DFT results

At the r2SCAN + one-dimensional multiphonon theory with HSE06 coupling level, the Mn_Hf defect in monoclinic HfO2 (total spin moment of 3 μB in the 0 charge state and 4 μB in the -1 charge state) (remark: the host also self-traps holes; other routes probably dominate; depends on where the coupling is taken; such values missed their lab check badly, and real capture can be far faster) shows a direct non-radiative multiphonon capture cross-section for holes at 300 K, defect initially in charge state -1 of 4.5e-16 cm².